Computed values

Compound, System, Functional, Remark, TS bond length of the shorter of the two Cu–O bonds that are cleaved [angstrom], TS bond length of the longer of the two Cu–O bonds that are cleaved [angstrom], Lower-bound estimate of the transition structure's imaginary frequency [cm^-1]
bare Ru(0001), "reaction Cu(acac)2 → Cu(acac)* + acac* (dissociative adsorption), 1.01 nm² cell", r2SCAN+rVV10, crowded by its periodic images; the saddle covers only a later part of the step; the saddle covers only part of the step, 2.01, 2.48, 37